Calculated properties

Calculations on C on Al's site next to a vacancy of Al in alpha-Al2O3 (R-3c) (charge +2, spin 2, about C1 symmetry, nucleus: O with 3 Al at 1.89 to 1.98 Å, with the most spin, mean of 2 alike) with HSE (remark: the ground state is unsure) yield an isotropic ¹⁷O hyperfine coupling a of -13.3 MHz, an axial ¹⁷O hyperfine coupling b (A∥ = a + 2b) of -30.3 MHz, a quadrupole coupling eQVzz/h of ¹⁷O of -12.5 MHz, a field-gradient asymmetry η of 0.18, a net spin on the atom (in its Voronoi cell) of 0.786 electrons and a net s spin on the atom (in its PAW sphere) of 0.013 electrons.
Calculations on the (H_i–Mg_Hf) defect complex in monoclinic HfO2 (P21/c) (charge 0, spin 1/2, about C1 symmetry, nucleus: O with 3 Hf at 2.08 to 2.15 Å and 1 O at 2.34 Å, 2.34 Å from the atom with the most spin) with PBEsol on HSE06 geometries (remark: this charge is never the stable one) yield an isotropic ¹⁷O hyperfine coupling a of -26.8 MHz, an axial ¹⁷O hyperfine coupling b (A∥ = a + 2b) of -41.7 MHz, a quadrupole coupling eQVzz/h of ¹⁷O of -3.87 MHz and a net spin on the atom (in its Voronoi cell) of 0.267 electrons.
With DD-PBE0 on HSE06 geometries, we obtain for the (Sn_Ga–N_O) defect complex in indium gallium zinc oxide (InGaZnO4) (P2/m) (Ga and Zn ordered in rows, charge +1, spin 1/2, on the O site with 2 Ga and 2 Zn at a mean 2.03 Å, about C1 symmetry, nucleus: O with 2 Ga at 1.88 to 2.23 Å and 2 Zn at 1.95 to 1.99 Å, 2.72 Å from the atom with the most spin) an isotropic ¹⁷O hyperfine coupling a of -17.8 MHz, an axial ¹⁷O hyperfine coupling b (A∥ = a + 2b) of -8.23 MHz, a quadrupole coupling eQVzz/h of ¹⁷O of 3.01 MHz and a net spin on the atom (in its Voronoi cell) of 0.045 electrons.
Calculations on Cu on Zr's site in monoclinic ZrO2 (P21/c) (charge +2, spin 3/2, about C1 symmetry, nucleus: O with 3 Zr at 2.19 to 2.27 Å, 6.23 Å from the atom with the most spin) with PBEsol on HSE06 geometries (remark: a lower, rearranged state exists; the ground state is unsure) yield an isotropic ¹⁷O hyperfine coupling a of -6.47 MHz, an axial ¹⁷O hyperfine coupling b (A∥ = a + 2b) of -24.9 MHz, a quadrupole coupling eQVzz/h of ¹⁷O of -8.00 MHz and a net spin on the atom (in its Voronoi cell) of 0.509 electrons.
Calculations on the (V_O–V_O) defect complex in cubic Y2O3 (charge -1, spin 1/2, about C2 symmetry, nucleus: O with 4 Y at 2.22 to 2.32 Å, 4.58 Å from the atom with the most spin, mean of 2 alike) with PBEsol on HSE06 geometries yield an isotropic ¹⁷O hyperfine coupling a of -2.94 MHz, an axial ¹⁷O hyperfine coupling b (A∥ = a + 2b) of -0.63 MHz, a quadrupole coupling eQVzz/h of ¹⁷O of -0.65 MHz and a net spin on the atom (in its Voronoi cell) of 0.017 electrons.
Calculations on Ga on In's site next to a vacancy of In in bixbyite In2O3 (Ia-3) (charge 0, spin 1/2, on the In site with 6 O at a mean 2.19 Å and the In site with 6 O at a mean 2.19 Å, about C1 symmetry, nucleus: O with 1 O at 1.31 Å and 2 In at 2.44 to 2.47 Å, 1.31 Å from the atom with the most spin) with r2SCAN on HSE06 geometries (remark: in a test radical the isotropic part was over 25% off the all-electron value) yield an isotropic ¹⁷O hyperfine coupling a of -68.9 MHz and an axial ¹⁷O hyperfine coupling b (A∥ = a + 2b) of -79.4 MHz.
With PBEsol on HSE06 geometries, we obtain for As on Si's site next to interstitial F in α-quartz SiO2 (P3221) (charge -1, spin 1/2, about C1 symmetry, nucleus: O with 2 Si at 1.61 to 1.63 Å, 4.24 Å from the atom with the most spin) (remark: this charge is never the stable one) an isotropic ¹⁷O hyperfine coupling a of -4.92 MHz, an axial ¹⁷O hyperfine coupling b (A∥ = a + 2b) of -2.40 MHz, a quadrupole coupling eQVzz/h of ¹⁷O of -4.45 MHz and a net spin on the atom (in its Voronoi cell) of 0.014 electrons.
Calculations on the Al_Ti defect in rutile TiO2 (charge 0, spin 1/2, about C1 symmetry, nucleus: O with 3 Ti at 1.95 to 1.96 Å, 2.73 Å from the atom with the most spin, mean of 2 alike) with HSE yield an isotropic ¹⁷O hyperfine coupling a of -3.14 MHz, an axial ¹⁷O hyperfine coupling b (A∥ = a + 2b) of -3.48 MHz, a quadrupole coupling eQVzz/h of ¹⁷O of 1.79 MHz, a field-gradient asymmetry η of 0.70, a net spin on the atom (in its Voronoi cell) of 0.018 electrons and a net s spin on the atom (in its PAW sphere) of 0.001 electrons.